Within RPBE//r2SCAN+rVV10, the reaction HBr(g) → Br(surface) + 1/2 H2(g) on initially bare Pd(111), after adsorbing 11.4 Br per nm² (0.79 nm² cell) (remark: r2SCAN+rVV10 missed its lab check; a rebuilt layer, which a real surface needn't reach; its electronic state is in doubt; r2SCAN+rVV10's magnetism here may be an artefact) is found to have a mean reaction energy between zero coverage and this coverage of -0.16 eV.

the gas-phase ligand-exchange reaction GaH₂(CH₃) + AlH₃ → GaH₃ + AlH₂(CH₃) was studied in CCSD(T)//ωB97X-D3(BJ) (remark: not checked against measurements), where its ΔH_rxn at 298 K equals -7.2 kJ mol⁻¹.

The Co_Zn defect in ZnTe (net spin 3 μB at charge 0 and 2 μB at charge -1) was studied in r2SCAN + one-dimensional multiphonon theory with HSE06 coupling (remark: from an extrapolated curve; other routes probably dominate; such values missed their lab check badly, and real capture can be far faster), where its σn (direct multiphonon, 300 K, q = 0) equals 1.5e-20 cm².

grain boundary diffusion of H along the Σ5 (210)[001] symmetric tilt grain boundary in fcc Ag was studied in GGA-PBEsol (remark: the same calculation in r2SCAN missed its lab check), where its ΔE_seg (reference: most stable solute site in bulk Ag, negative = segregation favored) equals -0.16 eV.

Within PBEsol on HSE06 geometries, the Pd_Ga defect in GaP (charge 0, spin 3/2, about Td symmetry, nucleus: Ga with 4 P at 2.36 to 2.37 Å, 3.84 Å from the atom with the most spin, mean of 12 alike) (remark: the ground state is unsure; the isotropic part lacks core polarization) is found to have a ⁶⁹Ga isotropic hyperfine coupling of 10.9 MHz and a ⁶⁹Ga anisotropic hyperfine parameter b (A∥ = a + 2b) of 1.80 MHz.

Within transition-state theory on r2SCAN+rVV10, a single magnesium adatom at an A-type step, with its square microfacet, on Au(111) (remark: this method missed its lab check on barriers; the adatom is metastable, as it's lower once it enters or rearranges the surface; the prefactor is assumed, and may be tenfold off; only a scale, as the barrier is under 3 kT) is found to have a step-edge exchange rate per path for adatom descent at 25 °C of 3.7e+11 s⁻¹, a step-edge exchange rate per path for adatom descent at 100 °C of 5.3e+11 s⁻¹, a step-edge exchange rate per path for adatom descent at 250 °C of 7.8e+11 s⁻¹ and a step-edge exchange rate per path for adatom descent at 400 °C of 9.7e+11 s⁻¹.

cyclic C(CHCHO)CHCHCHCH adsorbed on the Rh(100) surface was studied in r2SCAN+rVV10//rev-vdW-DF2 (remark: the same calculation in rev-vdW-DF2 missed its lab check on binding energies), where its ΔG of adsorption at 200 °C and a pressure of 10 Pa, harmonic adsorbate model equals -4.08 eV, its ΔG of adsorption at 300 °C and a pressure of 10 Pa, harmonic adsorbate model equals -3.76 eV and its ΔG of adsorption at 400 °C and a pressure of 10 Pa, harmonic adsorbate model equals -3.44 eV.

Within r2SCAN ΔSCF on r2SCAN+rVV10 geometries, an N atom (in C4H12NSi; bonded to H, C and Si, and to Ti of the surface) of the adsorbed product of the step SiH2(NHtBu)2 → SiH2(NHtBu)* + NHtBu* on clean (100) surface of TiN (coverage 0.86 per nm²) (remark: not checked against measurements; the program warned about the relaxation's electronic state; the product may have lower forms) is found to have an initial-state part of the N 1s shift (relative to N bonded to H, C and Si in gaseous SiH2(NHtBu)2, after adding the adsorbate-free surface's work function) of 1.16 eV.

The reaction H2O(g) → OH* + H* (dissociative adsorption) at two neighbouring top atoms (bare C and bare C) on otherwise H-terminated diamond (111) surface (0.88 nm² cell) was studied in rev-vdW-DF2//r2SCAN+rVV10 (remark: r2SCAN+rVV10 missed its lab check on barriers; a spin crossing wasn't calculated; a structure isn't fully relaxed; its electronic state is in doubt), where its Ea from the adsorbed state equals 0.28 eV and its ΔETS with reactants at infinite separation as reference equals -0.06 eV.

Within LC-ωPBE-D3(BJ)/SMD//B3LYP-D4, the aqueous cleavage of the Hf-N bond of Hf(NH2)3-NHHf(NH2)3 (a cluster model of a nitrogen-rich nitride of Hf) by H2O2 (keeping its O-O bond) (3 further explicit waters, etchant at 1 mol/L, a path on which the metal first binds the new group) (remark: this method missed its lab check; includes the metal's uptake of water; the metal may hold too few waters; forms with a further bridge, which can be much lower, were left out) is found to have a Gibbs energy ΔG of transition state 2 (transfer of hydrogen) relative to the infinitely separated reactants at 25 °C of -438.1 kJ mol⁻¹.

Within LAK on r2SCAN geometries, an O atom (bonded to 1 In, 1 Ga and 2 Zn; to 1 In and 2 Zn without the defect; 2.61 Å from the defect) at interstitial H (charge -1; as H on metal; nearest metals Zn at 1.6 Å, Zn at 1.7 Å, Ga at 2.5 Å, Zn at 2.5 Å and Ga at 3.0 Å) in a-InGaZnO (In:Ga:Zn = 2:1:3) (remark: such values missed their lab check; a learned potential made the glass; usually not the lowest form at this charge) is found to have a C_Q (e²qQ/h) of ¹⁷O of -1.92 MHz.

H₂O* → OH* + H* on Ru(0001) precovered with 2.0 CH₂CHCHCH₂/nm² (1.02 nm² cell) was studied in RPBE//rev-vdW-DF2 (remark: not checked against measurements), where its reaction energy with each species adsorbed separately equals -0.27 eV.

an O vacancy with added 2 H near the interface of La-doped HfO2/SiO2 on Si(001) (0.2 Å into the amorphous HfO2 from interface 2, the first interface of SiO2 with HfO2) was studied in r²SCAN (remark: one site in one model; includes a wider rearrangement of the stack; a lower structure may be missing; not checked against measurements), where its energy of passivation with H₂ molecules as the source or sink of atoms (EF midway between the Si VBM and CBM, negative if exothermic) equals 0.32 eV.

Within HSE06 on r2SCAN geometries, MgZnO₂ (Pmc21) with 12.5% of the Mg sites occupied by Sn (2.6×10²¹ cm⁻³) (ordered alloy, periodic array of neutral dopants, at the undoped r2SCAN lattice, no spin-orbit coupling) (remark: not checked against measurements; the host is distorted throughout the cell) is found to have a CB velocity ratio (doped/undoped, corrected for zone folding, at the EF expected for 1 e⁻ per dopant) of 0.71, a Bloch character of the unfolded conduction band at the filling level for one electron per dopant atom of 60 %, a Sn-projected weight of the conduction band at the EF expected for one electron per dopant of 14 % and a percentage contribution of the replaced atom to the undoped conduction band, at the level it would fill to if each dopant gave one electron of 1.1 %.

Within HSE06 ΔSCF on r2SCAN+rVV10 geometries, a surface Hf atom (bonded to 6 O, and to O of the adsorbate; 1.8 Å below the adsorbate-free surface's top heavy atom) beside the adsorbed product of the step O-Ta(NtBu)(NEt2)2* + H2O → O-Ta(NtBu)(NEt2)(OH)* + HNEt2 (earlier: Ta(NtBu)(NEt2)3 binds at O-H and loses NEt2 as HNEt2) on hydroxylated m-HfO₂(1̄11) with terminal and bridging OH coverages of 2.3 and 2.3 nm⁻² (coverage 0.76 per nm²) (remark: its lab check passed, but had no case like this; the product may have lower forms; less sure for a transition metal in a compound) is found to have a Hf 4f7/2 core-level shift with respect to the substrate line of 0.11 eV.

Within r²SCAN, one impact of a neutral 25 eV He atom on bare W(100) slab (incident along the normal, on a line that passes 1.81 Å from W at the top and 1.89 Å from W at the top, slab at 0 K) (remark: not checked against measurements; one trajectory, not a mean) is found to have an energy of the relaxed post-impact slab and all outgoing species at rest, relative to the initial slab plus the isolated projectile of 1.59 eV.

A Zn atom (bonded to 4 O; 3.90 Å from the defect) at an O vacancy (charge +2; the missing O was bonded to 1 In and 2 Zn; nearest metals Zn at 2.0 Å, In at 2.2 Å, Zn at 2.4 Å, Ga at 2.7 Å and Ga at 2.7 Å) in InGaZnO₄ in the amorphous state was studied in HSE06 on r2SCAN geometries (remark: such values missed their lab check; a learned potential made the glass; the sign means little, as η is near 1), where its ⁶⁷Zn C_Q equals -22.7 MHz.

Pt segregated at the Σ5 (210)[001] symmetric tilt grain boundary in fcc Cu (one solute atom per 0.86 nm²) was studied in r²SCAN (remark: only its sign was checked against measurements), where its Rice-Wang change in work of separation per solute atom, solute left in its as-cleaved position (negative if embrittling) equals 0.65 eV and its change in work of separation per unit area (solute left in its as-cleaved position) equals 0.12 J/m^2.

gaseous GeH(CF3) (name: hydrido(trifluoromethyl)germanium) was studied in binary-encounter-Bethe (BEB) theory on G0W0 levels//ωB97X-D3(BJ) (remark: not checked against measurements), where its σ_ion (total, electron impact, 100 eV) equals 8.73 Å², its σ_ion (total, electron impact, 200 eV) equals 7.50 Å², its σ_ion (total, electron impact, 500 eV) equals 4.73 Å² and its σ_ion (total, electron impact, 1000 eV) equals 2.96 Å².

Within B3LYP-D4/C-PCM, the reaction Ga(OH)₂(H₂O)-AsH₂ + CH3COOH (aq, Ga-As cleavage, GaAs cluster model) (3 further explicit waters, etchant at 1 mol/L, a path on which the metal first binds the new group) (remark: this method missed its lab check; the metal has fewer neighbors than in many solids, so may react far more easily than its film; the metal may hold too few waters; ωB97M-V's barriers on metals are below measured ones) is found to have a ΔG at 25 °C from the lower to the upper of the two points defining the ωB97M-V barrier of 66.5 kJ mol⁻¹.

Within r²SCAN, Ca on Zr's site in Pb2ZrTiO6 (space group R3m) (remark: this charge state isn't settled) is found to have a nearest-neighbor Ca-O distance (charge state +2) of 2.19 Å, a Δr(Ca) from the lattice site, q = +2 of 0.09 Å, a nearest-neighbor Ca-O distance (charge state -2) of 2.19 Å and a Δr(Ca) from the lattice site, q = -2 of 0.08 Å.

Within DFT-LDA, tetragonal Hf₀.₅Zr₀.₅O₂ (P42/nmc) doped with nitrogen on 3.12% of the anion sites, charge-balanced by oxygen vacancies on 1.56% of the O sites (clamped to the polar phase's (001) plane at -2% biaxial strain, in its own lowest orientation, one quasi-random Hf16Zr16O61N2 cell) (remark: not checked against measurements) is found to have a shortest pseudocubic lattice parameter of 4.899 Å, a length of the middle pseudocubic axis of 5.059 Å and a longest pseudocubic lattice parameter of 5.090 Å.

Within HSE, the Pd_Ti defect in cubic TiSrO₃ (space group Pm3̄m) (remark: this charge state isn't settled) is found to have a nearest-neighbor Pd-O distance (charge state 0) of 1.97 Å, a Δr(Pd) from the lattice site, q = 0 of 0.00 Å, a nearest-neighbor Pd-O distance (charge state -1) of 1.99 Å, a Δr(Pd) from the lattice site, q = -1 of 0.00 Å, a nearest-neighbor Pd-O distance (charge state -2) of 2.11 Å and a Δr(Pd) from the lattice site, q = -2 of 0.00 Å.

oxidation of the Ge-Ge bond of cluster-model germanium, GeH₂(OH)-GeH₃, by peracetic acid (PAA) with added HF in water (3 further explicit waters, etchant at 1 mol/L, its parts already together, multistep oxidation) was studied in PBE0-D3(BJ)/SMD//B3LYP-D4 (remark: this method missed its lab check), where its ΔG of the reactant complex vs. separated reactants (25 °C) equals 14.1 kJ mol⁻¹, its Gibbs activation energy ΔG‡ of TS1 measured from the separate reactants (2 H transfers with formation of the Ge-O bond, 25 °C) equals 45.0 kJ mol⁻¹, its ΔGIM relative to the sum of the isolated reactants (adduct intermediate, T = 25 °C) equals 22.5 kJ mol⁻¹, its Gibbs free energy change from the free reactants to the second transition state (Ge–O bond forms as the Ge–Ge and O–O bonds break, with 2 hydrogen transfers) at 25 °C equals 95.6 kJ mol⁻¹ and its Gibbs free energy of the product complex relative to the separated reactants at 25 °C equals -359.3 kJ mol⁻¹.

An O atom (bonded to 1 Ga and 3 Zn at 1.84 to 2.34 Å) in a-GaZnO (Ga:Zn = 1:2) (defect-free, quenched sample 4) was studied in r2SCAN with semicore states (remark: such values missed their lab check; a learned potential made the glass), where its C_Q (e²qQ/h) of ¹⁷O equals -2.73 MHz.

Within rev-vdW-DF2 on r2SCAN+rVV10 geometries, the reaction Si-H + HBr → Si-Br + H2 of one molecule with one Si-H bond in hydrogenated amorphous silicon carbonitride (SiCN:H) with 21% H (modelled as Si46N32C26H28) (at one 1.5 Å bond picked as typical, with the attacked Si bonded to H at 1.50, C at 1.78, C at 1.82 and C at 1.97 Å, and the leaving H to 1 Si) (remark: the same calculation in r2SCAN+rVV10 missed its lab check on reaction energies; the glass is a bond-switching model; this glass's gap and easiest reactions may be those of defects) is found to have a reaction energy ΔE (from the isolated molecule and bare glass, byproduct released as gas, negative if favorable) of -0.90 eV.

Within RPBE on r2SCAN+rVV10 geometries, a shorted capacitor of wurtzite Ga0.67Sc0.33N (0001) between W(110) electrodes (8 cation planes thick, ordered alloy with zigzag chains of the rarer cation, bcc W strained to fit the film, single domain) (remark: the same calculation in r2SCAN+rVV10 missed its lab check; an interface reacted; includes any change in the interface's bonding) is found to have a ferroelectric modulation of the electron barrier height (polarisation away from minus towards the electrode) of -0.64 eV.

C on Si's site with added F near the interface of nitrided SiO2 on the polar faces of 4H-SiC (5.8 Å into the 4H-SiC from interface 1, the Si face, (0001), of 4H-SiC against nitrided SiO2) was studied in HSE (remark: one site in one model; shallow levels aren't counted), where its stable charge state q at EF = EV (4H-SiC) equals 1 e and its thermodynamically stable charge state with the Fermi level at the 4H-SiC CBM equals -1 e.

Within HSE06 on r2SCAN+rVV10 geometries, polar orthorhombic (Pca21) Hf0.5Zr0.5O2 with Er on 6.25% of the cation sites and compensating vacancies on 1.56% of the O sites ((111) film at 0% biaxial strain, one quasi-random Hf15Zr15Er2O63 cell) (remark: not checked against measurements; 4f levels left out) is found to have a theoretical band gap (counting any defect levels) of 4.9 eV.

Within r2SCAN+rVV10, a bilayer of GaSe-type In2SeTe (Se-In-In-Te from the bottom) midway between AbbA BaaB and AbbA CbbC stacking (sites lettered from the bottom, anions in capitals) (remark: not checked against measurements) is found to have an energy difference from the AbbA BaaB stacking of 19.45 meV per unit cell, a perpendicular distance between facing atomic planes of neighbouring layers of 3.397 Å and a potential step (top vacuum minus bottom vacuum) of 523.1 mV.

the fourth intermediate in the aqueous cleavage of the Si-N bond of Si(NH2)F2-NHSiH3 (a cluster model of silicon nitride) by HF with H3PO4 (3 further explicit waters, etchant at 1 mol/L, its parts already together, associative path; at this point: adduct) was studied in B3LYP-D4/C-PCM, where its interatomic distance r(Si-N) for the bond to the departing group equals 1.831 Å.

A Zn atom (bonded to 3 O and 1 H; to 4 O without the defect; 1.78 Å from the defect) at an O vacancy holding one H (charge +1; as H on metal; the missing O was bonded to 2 Ga and 1 Zn; nearest metals Zn at 1.9 Å, Ga at 2.0 Å, Ga at 3.1 Å, Zn at 3.3 Å and Zn at 3.5 Å) in a-GaZnO (Ga:Zn = 1:1) was studied in HSE06 on r2SCAN geometries (remark: such values missed their lab check; a learned potential made the glass), where its ⁶⁷Zn C_Q equals 17.1 MHz.